Calculations on the band of the antisymmetric Al-F stretch of F bonded to two Al (one mode per cell) on amorphous Al2O3 with 7.2 F per nm² (1.1 nm² cell) with rev-vdW-DF2 (remark: one small patch, and a learned potential made the glass) yield a mean bond distance of the stretching bonds of 1.798 Å. With r2SCAN+rVV10 with HSE06 band edges, we obtain for a P_Ga center in tetragonal ordered Ga0.5Al0.5Sb (space group P-4m2) (ordered phase of the alloy) (remark: such peaks were too low in GaN) a photoluminescence peak energy for radiative recombination of a valence-band hole with the defect in charge state 0 of 0.53 eV. With optB88-vdW//rev-vdW-DF2, we obtain for H2(ad) → 2 H(ad) on the hfac-precovered Ru(0001) surface, 1.9 hfac per nm² (1.59 nm² cell, hfac: hexafluoroacetylacetonate) (remark: the same calculation in rev-vdW-DF2 missed its lab check on clean surfaces' barriers) an Ea from the adsorbed reactant of 0.12 eV, a transition-state energy relative to the separately adsorbed products of 0.81 eV and an ETS relative to the gas-phase reactant of -0.39 eV. Calculations on a regular Zn-O bond near the interface of amorphous Al2O3 on ZnO(11-20) (0.1 Å into the ZnO from interface 1, total charge 0, reaction: Zn-O + H2 → Zn-H + H-O) with RPBE (remark: one path at one site in one model; not checked against measurements) yield an apparent reaction barrier measured from the isolated neutral site and gaseous H2 of 2.89 eV and an EFS relative to neutral site + H2(g) of 2.45 eV. With HSE06 on r2SCAN geometries, we obtain for interstitial V at the perfect 60° dislocation in cubic Si (space group Fd-3m) (Burgers vector 1/2⟨110⟩, line along ⟨110⟩, glide plane (111), core structure: glide set, with a 5/7 ring and its core atoms paired along the line, one defect per 15.4 Å of line) (remark: not checked against measurements) a most stable charge state at the dislocation core with the Fermi level at mid-gap of 1 e, a thermodynamically stable defect charge state in bulk, midgap Fermi level of 1 e, a (+2/+1) transition level above the bulk valence band maximum for the defect at the dislocation core of 0.43 eV, an ε(+2/+1) − E_VBM in the bulk of 0.44 eV and an ε(+1/0) − E_VBM in the bulk of 1.00 eV. Calculations on a C atom (in C4H8O; bonded to 2 H and 2 C; one of 2 alike) of reacted butanal (turned into C4H9O2 (with OH from the slab, on Si)) on OH-terminated α-cristobalite SiO2(101) bearing 4.9 single Si–OH groups per square nanometer (surface coverage 0.61 nm⁻²) with r2SCAN ΔSCF on r2SCAN+rVV10 geometries (remark: not checked against measurements; other products may be lower) yield a core-level C 1s binding-energy shift (relative to C bonded to 2 H and 2 C in gaseous butanal, a mean over 2 such atoms) of -0.87 eV, an initial-state part of the C 1s shift (relative to C bonded to 2 H and 2 C in gaseous butanal, a mean over 2 such atoms) of -0.13 eV and a final-state (screening) part of the C 1s shift (relative to C bonded to 2 H and 2 C in gaseous butanal, a mean over 2 such atoms) of -0.74 eV. With rev-vdW-DF2, we obtain for CH3CH2I* on PhEt-covered Mo(110) (1.7 PhEt nm⁻²) (1.75 nm² cell, PhEt: ethylbenzene) (remark: this method missed its lab check on clean surfaces; the search may have missed a lower arrangement of the layer) an adsorption energy (negative values indicate binding) of -1.29 eV. Calculations on N migration (outward) at ScSi(010) (Sc termination) (axes c < a < b, the most weakly bound atom of an adsorbed layer of 10.3 N atoms/nm² (6 per cell), with the others left on the surface, from its most stable site up to 2.15 Å deep to that on the surface) with r2SCAN+rVV10 on rescaled rev-vdW-DF2 geometries (remark: not checked against measurements) yield an overall activation energy (no ZPE) of 1.54 eV. With HSE06, we obtain for a K_Al center in wurtzite AlN (space group P63mc) (M_tot = 1 μ_B at q = -1, M_tot = 0 μ_B at q = -2) a configuration-coordinate difference ΔQ between the q = -1 and q = -2 equilibrium geometries of 1.87 amu^½ Å and a largest shift in atomic position between the relaxed -1 and -2 charge states of 0.20 Å. Calculations on Os diffusion by exchange with a vacancy in hexagonal vanadium nitride VN (space group P-6m2) (on the V sublattice, in a pair with one V vacancy) with r2SCAN yield a net atomic charge of Os from Bader analysis, lowest-energy state of 1.12 e, a magnetic moment of Os in the lowest-energy state of 0.02 Bohr magnetons, a defect relaxation volume in the ground state of 0.4 Å^3 and a minimum Os-N distance in the ground state of 2.04 Å. Calculations on an H atom (neighbours Zn at 1.70 Å (which has 3 O), Zn at 1.75 Å (4 O); nearest O at 2.58 and 2.83 Å) at an O vacancy with one H 4.8 Å away (charge -1; as H on metal; the missing O was bonded to 1 In and 2 Zn; the metals nearest to the vacant site are In at 1.4 Å, Zn at 2.0 Å, Zn at 2.5 Å, Zn at 3.1 Å and Zn at 3.3 Å) in amorphous phase of In-Ga-Zn-O with 1:1:2 cation stoichiometry with LAK on r2SCAN geometries (remark: such values missed their lab check, which had only other elements; a learned potential made the glass; metals trap two of the electrons, and in HSE06 such forms are almost never as stable as charge +1) yield a nuclear quadrupole coupling constant C_Q of ²H of -0.037 MHz and an EFG tensor asymmetry of 0.71. With ωB97X-D3(BJ), we obtain for the gas-phase insertion reaction of SiF2 with VOCl3 giving VO(SiClF2)Cl2 a bond length r(V–Cl) (reactant 1, reacting bond) of 2.12 Å, a Mayer bond order (MBO) of the reactive V–Cl bond in the first reactant of 1.12 and a Hirshfeld stockholder charge of the first reactant's vanadium atom of 0.45 e.